MgPd2In (space group P4/mmm, No. 123); DFT-PBEsol; bulk modulus 126 GPa
Co3Cu4Al7 (space group P4/mmm, No. 123); DFT-r2SCAN; bulk modulus 154 GPa
Ir4InSe8 (space group F-43m); DFT-PBEsol; bulk modulus 68 GPa
Na3Ba2CaSb2Bi (space group Amm2, No. 38); PET-OMAD-S+D3(BJ) (machine-learned potential); bulk modulus 32 GPa
V11Co (space group Immm, No. 71); DFT-PBEsol; bulk modulus 206 GPa
Ti3Au3Zn3AlGa2 (space group P-1, No. 2); PET-OMAD-S (machine-learned potential); bulk modulus 124 GPa
FeGe2 (space group P42/mnm, No. 136); DFT-PBEsol; bulk modulus 131 GPa
CsNaCuP (space group P21/m, No. 11); DFT-PBEsol; bulk modulus 21 GPa
CoPbO6At (space group P312, No. 149); PET-MAD-S 1.6 (machine-learned potential); bulk modulus 86 GPa
CrIr3 (space group P63/mmc); DFT-PBEsol; bulk modulus 353 GPa
La2Ir2Pt2P3 (space group I-4m2); PET-MAD-S 1.6 (machine-learned potential); bulk modulus 134 GPa
Ca2Pd2Cu (space group Immm, No. 71); DFT-PBEsol; bulk modulus 75 GPa
CdHg2S3 (space group Imm2, No. 44); DFT-PBEsol; bulk modulus 61 GPa
CaYAgAl (space group F-43m, No. 216); PET-OMat-S (machine-learned potential); bulk modulus 51 GPa
LaY5Al4 (space group P4/mmm, No. 123); MACE-MPA-0 (machine-learned potential); bulk modulus 55 GPa
YAuSi (space group P-6m2, No. 187); DFT-PBEsol (remark: doubtful: it relaxed to a cell whose proportions differ from the given one's by over 8%); bulk modulus 94 GPa
V3Ru2 (space group P4/mmm, No. 123); MACE-MPA-0 (machine-learned potential); bulk modulus 233 GPa
Zr4PtCu (space group I422, No. 97); DFT-PBEsol; bulk modulus 136 GPa
RbSnInCl6 (space group P312); DFT-PBEsol; bulk modulus 13 GPa
RuFeCoGa (space group F-43m, No. 216); PET-OMat-S (machine-learned potential); bulk modulus 185 GPa
NiTaO4 (space group I41md, No. 109); DFT-PBEsol; bulk modulus 204 GPa
LaU3As4 (space group Pm-3m); DFT-PBEsol; bulk modulus 91 GPa
V2AlC (space group R3m, No. 160); PET-MAD-S 1.6 (machine-learned potential); bulk modulus 160 GPa; vs measured: V2AlC (MAX phase, P63/mmc): bulk modulus 201 GPa
Mg3Ir2Ag (space group P4/mmm, No. 123); DFT-PBEsol; bulk modulus 118 GPa
Ga6PAs2Sb3 (space group Cm, No. 8); MACE-MPA-0 (machine-learned potential); bulk modulus 53 GPa
Pb2Zr3O8 (space group C2/m, No. 12); DFT-PBEsol; bulk modulus 85 GPa
BaMnAl3 (space group Pm-3m, No. 221); DFT-PBEsol; bulk modulus 73 GPa
Zr4Ti7MnV4 (space group I4mm, No. 107); MACE-MPA-0 (machine-learned potential); bulk modulus 101 GPa
B3AlNAs3 (space group Amm2, No. 38); DFT-PBEsol; bulk modulus 138 GPa
Mg4In3 (space group P63/m, No. 176); DFT-HSE06; bulk modulus 41 GPa
NaAlPo2 (space group I4/mcm); PET-MAD-S 1.6+D3(BJ) (machine-learned potential); bulk modulus 24 GPa
CoPt5 (space group Cmmm, No. 65); DFT-PBEsol; bulk modulus 274 GPa